Computed values

Crystal, Symmetry, Case, Functional, Remark, Result, measured
orthorhombic NiSi, Pmmn, "(100) surface plane, 9.0 Å slab", GGA-PBE, -, surface formation energy 1.48 J m-2, -
monoclinic ZnCd4Se5, Cm, -, PET-OMAD-S (machine-learned potential), -, G_VRH 16.94 GPa; aggregate Young's modulus Y (VRH) 45.95 GPa; highest Γ-point phonon frequency of the simulation cell 208.3 cm^-1; Poisson's ratio (Voigt–Reuss–Hill average) 0.356; longitudinal acoustic velocity (polycrystalline average) 3.673 km s⁻¹; polycrystalline shear wave velocity 1.736 km s⁻¹, -
TaNbP2, Imm2, "Ti substituting for Ta, 1 in 9", GGA-PBEsol, -, lattice constant a 3.300 Å; b-axis length 3.318 Å; length of lattice vector c 11.30 Å; mean dopant–neighbour distance over the 6 closest atoms 2.496 Å; change in cell volume per atom -0.131 %, -
monoclinic AgAuNiPd, Cm, "point defect Cu(Pd), 25% Cu substitution", r²SCAN+rVV10, -, M_tot per cell 3.292 μB; largest local magnetic moment (spin contribution) 0.871 μB, -
tetragonal CaLu2S4, I4_1/amd, "point defect Zn(Ca), substitution level 1/4", BLYP+D3, doubtful: it includes the strain energy of another functional's geometry, substitutional energy 3.55 eV, -
orthorhombic Mo2AsP, Pmn2_1, "(100) surface plane, 4.9 Å slab", r2SCAN meta-GGA, -, N(E) within ~0.2 eV of EF 0.454 states/eV per atom, -
rhombohedral TaTiSi2, R-3m, "(11-20) surface plane, 3.6 Å slab", rev-vdW-DF2, -, WF 4.63 eV, -
tetragonal TiHfSrBaO6, I-4, -, GGA-PBE, -, theoretical density 6.709 g/cc; mean nearest-neighbour (NN) spacing 2.165 Å; lattice constant a 5.761 Å; length of lattice vector c 8.164 Å; mean nearest-neighbour (NN) distance of hafnium for a coordination number of 6 2.088 Å; mean nearest-neighbour (NN) distance of titanium for a coordination number of 6 1.993 Å, -
orthorhombic InAlN2, Pmc2_1, -, PBE+D3(BJ), -, calculated band-gap energy 1.37 eV, "Al0.5In0.5N (alloy, wurtzite, P63mc): optical gap = 2.56 eV (film, sputtered on sapphire, degenerate n-type 10^20-10^21 cm-3, Burstein-Moss shifted)"
monoclinic Te8Se, C2, "(100) surface plane, 7.4 Å slab", DFT-LDA, -, calculated Eg (direct) 0.877 eV, -
trigonal AlGaScN3, P3m1, "point defect S(N) (site 1 of 6), 16.7% S substitution", rSCAN, -, calculated largest energy gap near the Fermi level 1.929 eV; calculated highest occupied to lowest unoccupied eigenvalue gap 0.000 eV, -
orthorhombic Zr4CN3, Pmmm, "neutral point defect N(i), 32-atom cell, chemical potentials of the pure elements", DFT-LDA, doubtful: it includes the strain energy of another functional's geometry, formation energy E_f 1.35 eV, -
hexagonal SnGe3, P6_3mc, "point defect Al(Sn), 12.5% Al substitution", LAK, -, N(E) within ~0.4 eV of EF 0.104 states/eV per atom, -
tetragonal InTlTe5, I-4, -, GGA-PBEsol, -, lattice constant a 7.985 Å; length of lattice vector c 7.350 Å, -
monoclinic AlGaIn4P6, Pm, -, optB88-vdW, -, electron band mass 0.08 m0, -
trigonal In8TeSSe6, P3m1, "neutral point defect v(In) (site 4 of 8), simulation box of 48 atoms", rVV10, doubtful, M_tot per cell 0.366 μB; largest local magnetic moment (spin contribution) 0.057 μB, -